{"formula": "Pt2Co3Ni2Al7", "sg": "P2/m", "xc": "BEEF-vdW", "remark": "doubtful", "energy of mixing from Pt2Ni5Al7 and Pt2Co5Al7 in the P2/m structure [meV/atom]": 10.87}
{"formula": "Pt2CoNi4Al7", "sg": "Pm", "xc": "TPSS", "remark": "doubtful: it includes the strain energy of another functional's geometry", "energy of mixing from Pt2Ni5Al7 and Pt2Co5Al7 in the P2/m structure [meV/atom]": 5.130}
{"formula": "Pt2Co4NiAl7", "sg": "Pm", "xc": "TPSS", "remark": "doubtful: it includes the strain energy of another functional's geometry", "energy of mixing from Pt2Ni5Al7 and Pt2Co5Al7 in the P2/m structure [meV/atom]": 2.042}